compound; space group; case; method; remark; result
CdHgZn4Se6; P3m1; -; HSE06; -; formation enthalpy -0.74 eV per atom
Sn6SiC; P3m1; -; HSE06; -; formation enthalpy 0.54 eV per atom
PdAuSn; I4mm; -; OFR2; -; formation enthalpy -0.27 eV per atom
Sc5Co4Cu; P4/mmm; -; r²SCAN; -; "lattice parameter a 3.086 Å; unit-cell parameter c 16.07 Å; mass density 5.686 g/cm3; mean nearest-neighbour distance 2.693 Å"
YPtP; P-6m2; -; HSE06; -; "DOS within ~0.2 eV of EF 0.316 states/eV per atom; mean magnitude of the group velocity on the Fermi surface 6.180 10⁵ m/s"
Ba2Pt2Zn; R-3m; -; r²SCAN; -; "mass density 7.143 g/cm3; mean nearest-neighbour distance 2.860 Å; lattice parameter a 4.428 Å; unit-cell parameter c 29.99 Å; mean Pt-site bond distance (CN = 7) 2.821 Å"
Au3Al; P6_3/mmc; -; AM05; -; calculated Eg 0.00 eV
YLaNi4Ga2; P-6m2; -; PBEsol; -; "min. optical phonon freq. at Γ (imag. as negative) 62.98 cm^-1; ρab (phonon-limited, 300 K) 16.79 uOhm cm; e-ph resistivity at 300 K (I ∥ c) 45.39 uOhm cm; λ 0.383; average distance an electron travels between collisions at 300 K 5.737 nm"
La3Ni2Au; P4/mmm; -; BEEF-vdW; -; "elastic constant C33 90.55 GPa; elastic constant C44 13.02 GPa; isotropic Poisson ratio (VRH) 0.379; speed of sound (longitudinal, polycrystalline) 3.173 km/s; S-wave velocity of the polycrystalline material 1.402 km/s; θD from the mean sound velocity 162.3 K"
GaBNP; P3m1; -3.6% biaxial strain in the (0001) plane; BLYP; -; "hole effective mass (harmonic mean over directions) 0.405 m0; E(ε) − E(0) 41.40 meV atom⁻¹; average in-plane stress (σxx + σyy)/2 (tensile > 0) -15.60 GPa"
ordered Ga0.25Al0.75P0.75As0.25; Pmm2; -; r²SCAN; -; compression modulus 86 GPa
ordered ZrS0.5Se0.5Te; P3m1; -; HSE06+D3(BJ); without LO-TO splitting; highest phonon wavenumber at q = 0 (without LO–TO splitting) 307 cm^-1